Calculated properties

[ωB97M-V//ωB97X-D3(BJ)] the gas-phase dissociation MoCl4(NMe2)⁺ → MoCl3(NMe2) + Cl⁺ (remark: not checked against measurements): dissociation energy at 0 K = 6.63 eV
[ωB97M-V//ωB97X-D3(BJ)] gas-phase dissociation HfMeCl2⁺ → HfCl2 + CH3⁺ (remark: not checked against measurements): dissociation energy at 0 K = 5.51 eV
[ωB97M-V//ωB97X-D3(BJ)] gas-phase dissociation BH2(NMe2)⁺ → BH(NMe2) + H⁺ (remark: not checked against measurements): dissociation energy at 0 K = 8.87 eV
[ωB97M-V//ωB97X-D3(BJ)] gas-phase dissociation SiH2(OtBu)⁺ → SiH2⁺ + OtBu (remark: not checked against measurements): dissociation energy at 0 K = 6.14 eV
[ωB97M-V//ωB97X-D3(BJ)] gas-phase dissociation TaPhF4⁻ → TaF4 + Ph⁻ (remark: not checked against measurements): dissociation energy at 0 K = 3.61 eV
[ωB97M-V//ωB97X-D3(BJ)] gas-phase dissociation SnCl4(SMe2)⁻ → SnCl4⁻ + Me2S (remark: not checked against measurements): dissociation energy at 0 K = 0.34 eV
[ωB97M-V//ωB97X-D3(BJ)] breakup of free WCl5(C2H4)⁺ into the C2H4⁺ fragment ion and its neutral partner WCl5 (remark: not checked against measurements; far from the other functionals): dissociation energy at 0 K = 1.99 eV
[ωB97M-V//ωB97X-D3(BJ)] gas-phase dissociation Hf(NMe2)3(OH)⁺ → Hf(NMe2)2(OH) + NMe2⁺ (remark: not checked against measurements; a ground state's spin is unsure; the ion is taken intact, though it has a lower isomer): dissociation energy at 0 K = 5.85 eV
[ωB97M-V//ωB97X-D3(BJ)] gas-phase dissociation CF3COMe⁻ → CH3C(O)CF2⁻ + F, parent molecule: 1,1,1-trifluoroacetone (remark: not checked against measurements): dissociation energy at 0 K = 3.56 eV
[ωB97M-V//ωB97X-D3(BJ)] gas-phase dissociation In(allyl)3⁻ → In(allyl)2⁻ + allyl (remark: not checked against measurements): dissociation energy at 0 K = 1.05 eV
[ωB97M-V//ωB97X-D3(BJ)] reaction MnCl(CO)⁺(g) → MnCl⁺(g) + CO(g) (remark: not checked against measurements): dissociation energy at 0 K = 1.23 eV
[ωB97M-V//ωB97X-D3(BJ)] RuF2Cl⁺ → RuF2⁺ + Cl (gas phase) (remark: not checked against measurements; a ground state's spin is unsure): dissociation energy at 0 K = 2.26 eV
[ωB97M-V//ωB97X-D3(BJ)] the gas-phase dissociation IrCl⁻ → Ir + Cl⁻ (remark: not checked against measurements; includes a large, rough spin-orbit shift; a ground state's spin is unsure): dissociation energy at 0 K = 1.77 eV
[ωB97M-V//ωB97X-D3(BJ)] gas-phase dissociation IrMe(CO)3⁻ → IrMe(CO)2⁻ + CO (remark: not checked against measurements): dissociation energy at 0 K = 1.43 eV
[ωB97M-V//ωB97X-D3(BJ)] the gas-phase dissociation Al(NCO)2⁺ → Al(NCO)⁺ + NCO (remark: not checked against measurements): dissociation energy at 0 K = 4.76 eV
[ωB97M-V//ωB97X-D3(BJ)] gas-phase dissociation CuCp2⁻ (rearranged) → CuCp⁻ + Cp (remark: not checked against measurements; the double hybrid and the other functionals disagree; a structure keeps a stray imaginary mode): dissociation energy at 0 K = 3.33 eV